crystal & space group & functional & remark & maximum zone-center phonon frequency (no LO-TO splitting) [cm⁻¹] \\
\hline
In5P2Sb3 & Imm2 & PET-MAD-S 1.6 (machine-learned potential) & without LO-TO splitting & 312 \\
Al2NP & R-3m & PBE & without LO-TO splitting & 477 \\
Ca2SbCl & P3m1 & PET-OMAD-S (machine-learned potential) & without LO-TO splitting & 238 \\
Bi4S3Te3 & Cm & MACE-MPA-0 (machine-learned potential) & without LO-TO splitting & 226 \\
CaGa$_2$C$_2$ & P2/m, No. 10 & PET-OMat-S (machine-learned potential) & without LO-TO splitting & 772 \\
chalcopyrite LiGaSe$_2$ & - & MACE-MPA-0 (machine-learned potential) & without LO-TO splitting & 328 \\
YScInN3 & Imm2 & PBE & without LO-TO splitting & 516 \\
Zn$_5$SeTe$_4$ & R3m, No. 160 & PBEsol & without LO-TO splitting & 221 \\